According to HSE06, V_O defect in the interface region of a-La2O3 on a-SiO2 (interface 1, depth 1.6 Å into a-SiO2, 2 silicon neighbors) (remark: one site in one model; the defect moves or rebonds away from this site) has a total spin magnetization in charge state +2 of 0.00 μ_B and a shortest Si···Si separation across the vacancy, charge state +2 of 3.24 angstrom.
According to rev-vdW-DF2, a single Zr adatom on bare β-Mo2N(001) has a shortest distance to an Mo atom at the transition state of the lowest-barrier hop of 2.47 angstrom, a saddle-point height over the outermost atom of the clean surface, lowest-energy hopping path of 1.62 angstrom, a q_Bader at the saddle point of the easiest hop of 0.78 e and an absolute Hirshfeld spin moment of the adatom at the saddle point of the easiest hop of 0.00 μ_B.
At the rev-vdW-DF2 level, Pd in place of one Co atom 4.1 Å below the Al/Co-terminated CoAl(110) surface shows a perpendicular height of palladium measured from the outermost atoms of the clean surface of -4.11 angstrom, a shift of Pd from its lattice site of 0.03 angstrom, a nearest-neighbor Pd–Al distance of 2.52 angstrom, a nearest-neighbor Pd–Co distance of 2.83 angstrom, a Bader charge on Pd of -2.05 e and a maximum host-atom displacement of 0.11 angstrom.
At the r2SCAN level, interstitial hydrogen in amorphous indium gallium zinc oxide (In:Ga:Zn = 2:1:3) (remark: a learned potential made the glass; not checked against measurements; some of its traps are shallow in r2SCAN, and may ionise in a larger cell) shows a standard deviation among sites of the energy of the hydroxyl form with two neighbouring trapped electrons minus that of the hydride form in the -1 charge state of 0.38 eV.